First-principles data

Q: What does PBE+D3(BJ) give for an atomically thin sheet of indium(II) sulfide (two monolayers stacked with a 180° twist, sulfur over hollow sites)?
A: The IP is 6.08 eV.

Task: estimate the HSEsol result for an atomically thin sheet of tin(IV) sulfide.
Answer: IP 7.38 eV

Task: estimate the PBEsol+D3(BJ) result for an atomically thin sheet of BiSbTe₃ (bilayer, one layer rotated by 180°, Te over deeper-lying Te) (remark: doubtful).
Answer: IP 4.77 eV

Q: What does HSEsol give for a sheet of GaSe?
A: The IP is 6.43 eV.

Q: What does TPSS give for an atomically thin sheet of GST-124 (remark: doubtful)?
A: The IP is 4.53 eV.

Q: What does rev-vdW-DF2 give for an atomically thin sheet of lead dibromide (bilayer, parallel stacking, Br over Pb)?
A: The IP is 7.08 eV.

Task: estimate the revPBE result for an atomically thin sheet of tungsten disulphide (bilayer, one layer rotated by 180°, S directly above W).
Answer: IP 5.18 eV

Q: What does LDA give for an atomically thin sheet of BiSnSbTe₄ (bilayer, parallel stacking, Te over Bi) (remark: doubtful)?
A: The IP is 5.03 eV.

Task: estimate the AM05 result for a sheet of Hf2N2IBr (two layers, turned 180°, I over Hf) (remark: doubtful).
Answer: IP 5.26 eV

Task: estimate the HSE06@PBE result for an atomically thin sheet of ordered In₀.₅Ga₀.₅Te (bilayer, one layer rotated by 180°, Te directly above Ga) (remark: doubtful).
Answer: IP 5.15 eV

Task: estimate the HSE06@PBE result for a sheet of SiSSe (two layers, parallel, Se over S) (remark: doubtful).
Answer: IP 6.32 eV

Task: estimate the PBE+D3(BJ) result for an atomically thin sheet of cadmium(II) chloride (bilayer, one layer rotated by 180°, Cl directly above Cl).
Answer: IP 7.98 eV